First-principles data

* Y at the Σ9 (114)[1-10] symmetric tilt grain boundary in bcc Mo, substituting for Mo 1.5 Å from the boundary plane, one solute atom per 0.84 nm²: DFT (r2SCAN) (remark: this method missed its lab check) segregation energy relative to a substitutional site in bulk Mo (negative = favorable segregation) -1.39 eV
* surface reaction SiH3Cl* → SiH2Cl* + H* over MnP-structured RhSi(011), Si-terminated, axes b < a < c, with a preadsorbed Cl density of 8.8 per nm², supercell area of 1.58 nm²: RPBE//rev-vdW-DF2 (remark: not checked against measurements; the layer rearranges into a higher form than its reference, and a lower one may exist; an adsorbed state may be short-lived) surface reaction energy ΔE, each adsorbate in its own cell 0.40 eV
* hydroxylated m-ZrO2(001) (7.5 bridging OH nm⁻²) after exchange of 0.9 OH nm⁻² for Br, reaction OH(surface) + HBr(g) → Br(surface) + H2O(g), 1.07 nm² supercell: RPA@PBEsol//r2SCAN+rVV10 (remark: not checked against measurements) avg. reaction energy, zero to current coverage 0.03 eV
* the reaction Ru(dmbd)(CO)3* → Ru(CH3C(CH)C(CH2)CH3)(CO)3* + H* on Ru(10-15) precovered with 11.8 H per nm², 1.69 nm² cell, dmbd: 2,3-dimethylbutadiene: harmonic transition-state theory on RPBE//rev-vdW-DF2 (remark: an adsorbed state may be short-lived; it may split as it lands; may be too fast, as any rise to the separated fragments isn't counted; the reactant is unbound in this method, so this means little) log10 of the forward rate constant in s⁻¹ at 200 °C 3.4, log10 of the forward rate constant in s⁻¹ at 300 °C 4.9, log10 of the forward rate constant in s⁻¹ at 400 °C 6.0
* the gas-phase protolysis Nb(CH3)3Cl2 + HCOOH → Nb(HCOO)(CH3)3Cl + HCl: PBE0-D3(BJ)//ωB97X-D3(BJ) (remark: the same calculation in ωB97M-V missed its lab check on activation energies; the saddle lies below the separated products) Δ‡H at 298 K (singlet PES, referenced to separated reactants) 2.6 kJ mol⁻¹
* amorphous oxide of In and Zn in the atomic ratio 2:1, O atom (bonded to 3 In and 1 Zn; 2.58 Å from the defect) at an O vacancy holding one H (charge -1; as H on metal; the missing O was bonded to 3 In; nearest metals In at 1.9 Å, In at 2.0 Å, In at 2.7 Å, Zn at 3.0 Å and Zn at 3.1 Å): DFT (r2SCAN) (remark: such values missed their lab check; a learned potential made the glass; it may ionize in a larger cell; metals trap two of the electrons, and in HSE06 such forms are almost never as stable as charge +1) ¹⁷O C_Q 2.38 MHz, quadrupolar asymmetry parameter η_Q 0.08
* Ti diffusion in the fcc Cu matrix, away from grain boundaries: RPBE (remark: the same calculation in r2SCAN missed its lab check) E(substitutional Ti) − E(most stable Ti state there) 0.00 eV, energy of substitutional Ti paired with an Cu-site vacancy, relative to the lowest-energy Ti state there 0.98 eV
* a free-standing (10-10) film of 6 cation layers cut from wurtzite (P63mc) ZnO, 2×1 cell, bare, doped with 1 Be for Zn per 34 Å² cell, dopants in the middle layers: one-shot HSE06 on r2SCAN+rVV10 orbitals and geometries (remark: not checked against measurements) solution energy (taking up wurtzite BeO and giving off wurtzite ZnO) 0.535 eV per Be
* Zr segregant at the Ti-terminated Rh(111)/TiN(111) coincidence interface, 1 solute per 1.00 nm², 16:13 surface unit cell match, twist angle 13.9°, TiN strain -0.4% and -0.4%: DFT (PBEsol) (remark: the same calculation in r2SCAN missed its lab check; an idealized interface, with no sites tried inside the TiN; the conductor would break within itself first) change in Griffith work of interfacial separation per solute atom (Rice-Wang, negative if embrittling), solute on the TiN fracture surface 3.16 eV
* formation of Hf(CH3O)3(HCHO) and CH4 from Hf(CH3O)4 and CH3 via gas-phase abstraction: transition-state theory with Eckart tunneling on r2SCAN-D4//ωB97X-D3(BJ) (remark: not checked against measurements) log₁₀ of the second-order rate constant (cm³ molecule⁻¹ s⁻¹) in the infinite-pressure limit at 100 °C -15.8, log₁₀ of the second-order rate constant (cm³ molecule⁻¹ s⁻¹) in the infinite-pressure limit at 200 °C -15.2, log₁₀ of the second-order rate constant (cm³ molecule⁻¹ s⁻¹) in the infinite-pressure limit at 300 °C -14.7, log₁₀ of the second-order rate constant (cm³ molecule⁻¹ s⁻¹) in the infinite-pressure limit at 400 °C -14.3
* amorphous oxide of Ga and Zn in the atomic ratio 1:1, Zn atom (bonded to 4 O at 1.91 to 2.08 Å) (the higher in coupling of 2 such), pristine structure from quench run 8: DFT (r2SCAN) (remark: such values missed their lab check; a learned potential made the glass) ⁶⁷Zn quadrupolar coupling constant C_Q 24.6 MHz, quadrupolar asymmetry parameter η_Q 0.71
* indium phosphide (space group #216), Ni interstitial at the In-core 90° Shockley partial dislocation, Burgers vector 1/6⟨112⟩, line along ⟨110⟩, glide plane (111), core structure: glide set, with the double-period reconstruction, one defect per 16.7 Å of line: DFT (r2SCAN) (remark: this method missed its lab check in Si; the clean core has a lower form, which was corrected for; includes the potential of a charged line, which depends on the cell) binding energy to the dislocation (positive = attractive) at a Fermi level 0.54 eV above the VBM 1.13 eV, binding energy to the dislocation (positive = attractive) at a Fermi level 1.03 eV above the VBM 0.64 eV
* an O vacancy near the interface of orthorhombic Hf0.5Zr0.5O2(100) on amorphous Al2O3, 1.0 Å into the amorphous Al2O3 from interface 2, at a site bonded to 2 Al + 1 Zr: hybrid DFT (HSE06) (remark: one site in one model; this method missed its lab check) Franck–Condon level for the +1 → 0 charge change, measured up from the VBM of orthorhombic Hf0.5Zr0.5O2 5.05 eV, reorganisation energy released in charge state 0 after vertical charge transition from +1 1.28 eV, Franck–Condon level for the 0 → +1 charge change, measured up from the VBM of orthorhombic Hf0.5Zr0.5O2 2.34 eV, reorganisation energy released in charge state +1 after vertical charge transition from 0 1.43 eV, 1D configuration coordinate offset ΔQ, charge states +1/0 4.0 amu^½ Å
* α-cristobalite SiO2(101) with a single-silanol density of 4.9 nm⁻², band of the antisymmetric N-C stretch of CH3 bonded to N (mixed with the rock of CH3 bonded to N; 3 modes per cell) at the reacting site before the step O-Mo(NMe2)3* → O-MoH(NMe2)2* + MeN=CH2 (earlier: Mo(NMe2)4 binds at O-H and loses NMe2 as HNMe2), 1.6 nm² surface cell: DFT (PBEsol) (remark: not checked against measurements) infrared band strength per cell for out-of-plane polarisation 63 km/mol
* second transition state in the aqueous oxidation of the Si-H bond of SiH2(SiH3)-H (a cluster model of silicon) by H2O2 with NH3, 3 further explicit waters, etchant at 1 mol/L, its parts already together, multistep oxidation; at this point: H-O forms, Si-H breaks and O-O breaks: B3LYP-D4/C-PCM silicon–hydrogen separation along the bond to the leaving group 1.618 Å, absolute value of the imaginary frequency 628 1/cm
* amorphous oxide of In and Zn in the atomic ratio 5:1, In atom (bonded to 5 O; 3.96 Å from the defect) at an O vacancy (charge 0; the missing O was bonded to 3 In; nearest metals In at 1.7 Å, In at 1.8 Å, In at 2.1 Å, In at 3.5 Å and In at 3.8 Å): LAK on r2SCAN geometries (remark: such values missed their lab check, which had only other elements; a learned potential made the glass; it may ionize in a larger cell) ¹¹⁵In nuclear quadrupole coupling constant (C_Q) 226 MHz